Computed values

ωB97X-D3(BJ) run on transition state for conversion of SiH₃N(CH₃)₂ and CH₃SH into SiH₃SCH₃ and HN(CH₃)₂ by homogeneous vapor-phase protonolysis, singlet path finished: H-N distance (forming bond) = 1.18 Å, H-N Mayer bond order (forming bond) = 0.54
LAK on r²SCAN geometries run on a-In–Ga–Zn–O with cation ratio In:Ga:Zn = 1:4:1, Ga atom (bonded to 4 O; 2.35 Å from the defect) at interstitial H (charge -1; as a hydroxyl; nearest metals Ga at 2.3 Å, Ga at 2.4 Å, Ga at 2.6 Å, Ga at 2.7 Å and Ga at 2.8 Å) (remark: such values missed their lab check; a learned potential made the glass; metals trap two of the electrons, and in HSE06 such forms are almost never as stable as charge +1; includes a lasting rearrangement of the glass) finished: quadrupole coupling C_Q of ⁷¹Ga = 21.9 MHz
PBEsol on HSE06 geometries run on alpha-Al₂O₃ (space group R-3c, #167), Mg–Zr defect pair (Mg_Al–Zr_Al), charge +1, spin 1/2, about C1 symmetry finished: net spin on all the Al atoms = -0.01 electrons, net spin on all the Mg atoms = 0.00 electrons, net spin on all the O atoms = 1.00 electrons, net spin on all the Zr atoms = 0.00 electrons
r²SCAN-D4//ωB97X-D3(BJ) run on gas-phase abstraction Pt(MeCp)(CH3)3 + F → Pt(cyclo[C(CH2)CHCHCHCH])(CH3)3 + HF (remark: the same calculation in ωB97M-V missed its lab check on transition metals' reaction enthalpies) finished: reaction enthalpy at 298 K = -194.5 kJ/mol
PBE0-D3(BJ)/SMD//B3LYP-D4 run on the aqueous oxidation of the Si-Si bond of Si(OH)3-SiH2F (a cluster model of silicon) by H2O2, 3 further explicit waters, etchant at 1 mol/L, multistep oxidation (remark: this method missed its lab check; the change with temperature is unreliable) finished: log10 of the Eyring rate per bond in s⁻¹ (80 °C, 1 mol/L of etchant) = 2.9
PBEsol on HSE06 geometries run on quartz (SiO₂) (space group P3₂21, #154), Al–S defect pair (Al_Si–S_O), charge 0, spin 1/2, about C1 symmetry, nucleus: O with 1 Si at 1.59 Å and 1 Al at 1.71 Å, 2.85 Å from the atom with the most spin finished: isotropic ¹⁷O hyperfine coupling a = -11.5 MHz, axial ¹⁷O hyperfine coupling b (A∥ = a + 2b) = -12.1 MHz, quadrupole coupling eQVzz/h of ¹⁷O = -2.89 MHz, net spin on the atom (in its Voronoi cell) = 0.076 electrons
harmonic transition-state theory on optB88-vdW//rev-vdW-DF2 run on SiH₂Cl–H bond-breaking step SiH₃Cl* → SiH₂Cl* + H* on Si-terminated t-MoSi₂(112) with 4.0 N(CH₃)₂ nm⁻² preadsorbed, 1.24 nm² cell (remark: the same calculation in rev-vdW-DF2 missed its lab check on clean surfaces' barriers) finished: log10 of the forward rate constant in s⁻¹ (200 °C) = 3.8, log10 of the forward rate constant in s⁻¹ (300 °C) = 5.1, log10 of the forward rate constant in s⁻¹ (400 °C) = 6.0, log10 of the backward rate constant in s⁻¹ (300 °C, per site at unit coverages) = 2.1, log10 of the reaction probability per collision from the gas (300 °C, if the layer doesn't block it) = -6.8
transition-state theory with Eckart tunneling on ωB97M-V//ωB97X-D3(BJ) run on the gas-phase protolysis Zn(C2H5)(NH2) + NH3 → Zn(NH2)2 + C2H6 (remark: this method missed its lab check on rates) finished: log10 of the reaction probability per collision (100 °C, high-pressure limit) = -18.9, log10 of the reaction probability per collision (200 °C, high-pressure limit) = -16.0, log10 of the reaction probability per collision (300 °C, high-pressure limit) = -14.0, log10 of the reaction probability per collision (400 °C, high-pressure limit) = -12.6
rev-vdW-DF2 run on chd adsorbed on Ru(0001) precovered with 1.9 (Cp) per nm², 1.59 nm² cell, chd: 1,3-cyclohexadiene finished: shortest bond from adsorbate C to surface Ru = 2.16 Å, shortest bond from adsorbate H to surface Ru = 1.92 Å, longest C-C bond length within the adsorbate = 1.53 Å, C-H bond length within the adsorbate = 1.15 Å
DFT (LDA) run on tetragonal (P42/nmc) HfO2 with Ce on 12.5% of the cation sites, clamped to the polar phase's (001) plane at +2% biaxial strain, in its own lowest orientation, one quasi-random Hf28Ce4O64 cell (remark: the same calculation in r2SCAN+rVV10 missed its lab check; the tetragonal cell is distorted, and is tetragonal only on average) finished: energy relative to the polar Pca21 film = 2.6 meV per formula unit
rev-vdW-DF2//r²SCAN+rVV10 run on AlN(0001) under H coverage, neutral Sb atom on N's site, H on three top atoms in four, 1.00 nm² cell (remark: r2SCAN+rVV10 missed its lab check; includes a rearrangement of the surface; other bonds change too) finished: segregation energy from the sixth atomic layer to the second atomic layer (negative if favourable) = -6.13 eV
r²SCAN ΔSCF on HSE06 geometries run on amorphous HfO2 on amorphous Al2O3, O atom (bonded to 3 Al at 1.76 to 1.79 Å; 4.6 Å from the defect's centre; 3.4 Å into the amorphous Al2O3 from the interface) at an O vacancy (charge 0; 5.1 Å into the amorphous Al2O3 from the interface) in a stack (remark: atoms' shifts narrowly missed their lab check; one small model of the interface) finished: core-level O 1s binding-energy shift (relative to the same atom without the defect) = -0.16 eV
r²SCAN with HSE06 band edges run on rhombohedral TiZrPb₂O₆ (space group R3m, #160), Ni substituting for Ti, with the pure elements as reservoirs (remark: not checked against measurements) finished: formation energy with Fermi level in mid gap = 6.64 eV, most stable charge with Fermi level in mid gap = -2 e
DFT (r2SCAN) run on monoclinic HfO2 (space group P21/c), Sn on Hf's site next to Y on Hf's site, in its lowest form at each charge (remark: not checked against measurements) finished: relaxation volume (charge -1, Fermi level at the valence band top) = 8.8 Å³, relaxation volume (charge -1, Fermi level at the conduction band bottom) = 8.0 Å³, slope of the formation energy with tensile biaxial strain in the (001) plane (charge -1, Fermi level at the valence band top) = -126 meV/%, slope of the formation energy with tensile strain under uniaxial stress along [100] (charge -1, Fermi level at the valence band top) = -87 meV/%
PBEsol on r²SCAN geometries run on an extra Si atom in amorphous Ru37Ta37N26, relaxed from the largest voids, mean over sites (remark: not checked against measurements; a learned potential made the glass) finished: solution energy (against bulk Si) = 0.34 eV
DFT (r2SCAN) run on sphalerite (ZnS), vacancy–vacancy defect pair (Vac_S–Vac_S), charge +2, atom: Zn with 3 S at 2.23 to 2.26 Å, 2.9 Å from the defect finished: Bader charge of Zn (ground state) = 0.91 e, change in the Bader charge of Zn (from the perfect crystal) = -0.03 e